First-principles data

formula & symmetry & system & theory & remark & formation energy with Fermi level in mid gap [eV] \\
\hline
HgCdTeSe & R3m & Hg vacancy, under the most favorable growth conditions for the defect & r2SCAN+rVV10 with HSE06 band edges & further charges may be stable & 0.97 \\
indium gallium zinc oxide (ZnInGaO$_4$) & R3m & As-for-Ga substitution, under the most favorable growth conditions for the defect & r2SCAN with HSE06 band edges & - & -0.08 \\
Cd3(AsO4)2 & P21/c & Cl on O's site, site 4e at 0.12 0.56 0.11, in the growth that favours it most & r2SCAN with HSE06 band edges & - & 0.75 \\
stibnite-type BiSbSe$_3$ & - & Pb-for-Bi substitution, under the most favorable growth conditions for the defect & r2SCAN+rVV10 with HSE06 band edges & - & 0.15 \\
Ga3AlO6 & P-1 & Si on Ga's site, site 2i at 0.11 0.18 0.7, in the growth that favours it most & r2SCAN with HSE06 band edges & - & -0.83 \\
Ba$_2$MgGa$_2$P$_4$ & C2/m & antisite Mg on the Ga sublattice, under the most favorable growth conditions for the defect & r2SCAN with HSE06 band edges & - & -0.05 \\
Ag$_2$Ga$_2$TeS$_3$ & C2 & Mg-for-Ga substitution, under the most favorable growth conditions for the defect & r2SCAN with HSE06 band edges & - & 0.77 \\
AgBi$_2$InS$_5$ & Cmc2$_1$ & Mg-for-In substitution, under the most favorable growth conditions for the defect & r2SCAN with HSE06 band edges & further charges may be stable & -0.13 \\
CdSbS$_2$Cl & Pnma & Fe-for-Sb substitution, under the most favorable growth conditions for the defect & r2SCAN with HSE06 band edges & further charges may be stable & 1.09 \\
Al$_2$Sn(BO$_3$)$_2$F$_2$ & I4$_1$/amd & Sn vacancy, under the most favorable growth conditions for the defect & r2SCAN with HSE06 band edges & further charges may be stable & 2.46 \\
YAgMgF6 & P42nm & Y on Mg's site, in the growth that favours it most & r2SCAN with HSE06 band edges & - & 2.19 \\
Cd$_3$BeTe$_4$ & P$\bar{4}$3m & H in an interstitial position, under the most favorable growth conditions for the defect & r2SCAN+rVV10 with HSE06 band edges & - & 1.77 \\